An O atom (bonded to 1 In, 1 Ga and 2 Zn; 3.28 Å from the defect) at interstitial H (charge -1; as a hydroxyl; nearest metals Zn at 2.5 Å, Zn at 2.5 Å, In at 2.6 Å, Ga at 2.7 Å and Ga at 2.9 Å) in amorphous InGaZnO4 of low density (5.53 g/cm³) was studied in LAK on r2SCAN geometries (remark: such values missed their lab check; a learned potential made the glass; metals trap two of the electrons, and in HSE06 such forms are almost never as stable as charge +1), where its ¹⁷O C_Q equals -3.16 MHz.